Computed values

Q: What does r2SCAN+rVV10 give for a Si atom (in SiH3; bonded to 3 H, and to N of the surface) of the adsorbed product of the step N-H* + Si2H6 → N-SiH3* + SiH4 on β-Si3N4 (0001) with surface densities of 6.0 nm⁻² for NH2 and 6.0 nm⁻² for NH (at a coverage of 0.67/nm²) (remark: the product may have lower forms)?
A: The bond length Si-H is 1.49 Å, the bond length Si-N (to the surface) is 1.71 Å and the height above the adsorbate-free surface's top heavy atom is 1.6 Å.

Q: What does r2SCAN+rVV10 give for a Si atom (bonded to H and 3 N, and to O of the surface) of intact adsorbed SiH(NMe2)3 on pristine am-InGaZnO4 surface (at a coverage of 0.86/nm²) (remark: one small patch, and a learned potential made the glass; at best metastable, as a reacted form is lower; a bond of the surface opens)?
A: The bond length Si-H is 1.52 Å, the shortest bond length Si-N is 1.73 Å, the longest bond length Si-N is 1.98 Å, the bond length Si-O (to the surface) is 1.70 Å and the height above the adsorbate-free surface's top heavy atom is 0.9 Å.

Task: estimate the r2SCAN+rVV10 result for a surface Si atom (bonded to H and 2 Si, and to C of the adsorbate; 1.4 Å below the adsorbate-free surface's top heavy atom) beside reacted C2H4 (inserted into a surface Si-Si bond) on Si(100)-(2×1) with every dimer capped by one OH and one H, the OH groups aligned on one side of the row (at a coverage of 0.85/nm²) (remark: other products may be lower).
Answer: bond length Si-H 1.50 Å, shortest bond length Si-Si 2.35 Å, longest bond length Si-Si 2.36 Å and bond length Si-C (to the adsorbate) 1.90 Å

Q: What does r2SCAN+rVV10 give for a Si atom (bonded to 3 H and N; Si-N 1.78 Å) of intact adsorbed trisilylamine on (0001) face of ruthenium with 25% of its hcp hollows filled by oxygen in a 2×2 superstructure (at a coverage of 0.99/nm²) (remark: at best metastable, as a reacted form is lower)?
A: The bond length Si-H is 1.48 Å and the height above the adsorbate-free surface's top heavy atom is 2.5 Å.

Task: estimate the r2SCAN+rVV10 result for a surface Si atom (bonded to H, Si and Ge, and to C of the adsorbate; level with the adsorbate-free surface's top heavy atom) beside reacted hexafluorobutadiene (inserted into a surface Ge-Si bond) on H-terminated Si0.5Ge0.5(100)-(2×1) (one H per dimer atom) (at a coverage of 0.82/nm²) (remark: one random arrangement of the alloy; other products may be lower).
Answer: bond length Si-H 1.49 Å, bond length Si-Si 2.35 Å, bond length Si-Ge 2.40 Å and bond length Si-C (to the adsorbate) 1.95 Å

Task: estimate the PBEsol at r2SCAN's lattice result for the H_i-Si_Ga associate in zinc-blende gallium arsenide in F-43m, No. 216 (C3v-symmetric defect, net charge 0).
Answer: bond length Si-H (at the defect, 64-site cell, one k-point) 1.549 Å

Q: What does r2SCAN+rVV10 give for a Si atom (bonded to 3 H and Si; one of 4 alike) of gaseous neopentasilane (Si5H12) (isolated molecule)?
A: The bond length Si-H is 1.49 Å and the bond length Si-Si is 2.34 Å.

Task: estimate the PBEsol at r2SCAN's lattice result for the H_i-Si_Ga associate in CuAu-I ordered InGaAs2 in P-4m2, No. 115 (ordered model with (001) planes alternately In and Ga (mostly random in practice), defect charge 0, symmetry Cs).
Answer: bond length Si-H (at the defect, 64-site cell, one k-point) 1.542 Å

Task: estimate the r2SCAN+rVV10 result for a Si atom (in SiH; bonded to H, and to 4 Mo of the surface) of the adsorbed product of the step SiH2* → SiH* + H* (earlier: SiH4 dissociates at its bond to H, then the fragment gives H to the face) on clean Mo(110) surface (at a coverage of 0.89/nm²) (remark: the product may have lower forms).
Answer: bond length Si-H 1.49 Å, shortest bond length Si-Mo (to the surface) 2.44 Å, longest bond length Si-Mo (to the surface) 2.88 Å and height above the adsorbate-free surface's top heavy atom 1.9 Å

Task: estimate the r2SCAN+rVV10 result for a Si atom (in SiH; bonded to H, and to 4 W of the surface) of reacted SiH2I2 (split into SiH2 (on W) and 2 × I (on W)) on bare W(110) (coverage 0.88 per nm²) (remark: other products may be lower).
Answer: bond length Si-H 1.49 Å, shortest bond length Si-W (to the surface) 2.45 Å, longest bond length Si-W (to the surface) 3.05 Å and height above the adsorbate-free surface's top heavy atom 1.9 Å

Task: estimate the HSE06 at r2SCAN's lattice result for the H_i-Si_Hf associate in hafnium oxide in Pca2_1, No. 29 (C1-symmetric defect with net charge -1).
Answer: bond length Si-H (at the defect) 1.401 Å

Task: estimate the r2SCAN+rVV10 result for a Si atom (in C4H13N2Si; bonded to H and 2 N, and to O of the surface) of reacted SiH(NMe2)3 (split into C4H13N2Si (on O) and C2H6N (on Si)) on SiO2 (amorphous, dried, strained and exposed Si, free OH: 1.4/nm²) (at a coverage of 0.69/nm²) (remark: one small patch, and a learned potential made the glass; the surface is metastable, as it has a lower form; other products may be lower).
Answer: bond length Si-H 1.48 Å, shortest bond length Si-N 1.71 Å, longest bond length Si-N 1.74 Å, bond length Si-O (to the surface) 1.64 Å and height above the adsorbate-free surface's top heavy atom 0.6 Å

Task: estimate the r2SCAN+rVV10 result for a Si atom (bonded to 3 H and N) of intact adsorbed trisilylamine on bare NiSi(010), in the setting Pnma, whose b is the shortest axis (coverage 0.89 per nm²) (remark: the thin slab distorts; the surface is metastable, as it has a lower form; partly dissociated, with a bond stretched by over 18%; at best metastable, as a reacted form is lower).
Answer: bond length Si-H 1.48 Å, bond length Si-N 1.79 Å and height above the adsorbate-free surface's top heavy atom 2.8 Å

Q: What does HSE06 at r2SCAN's lattice give for the H_i-Si_Al associate in alpha-alumina (C1-symmetric defect with net charge 0) (remark: the structure may be metastable in r2SCAN)?
A: The bond length Si-H (at the defect) is 1.389 Å.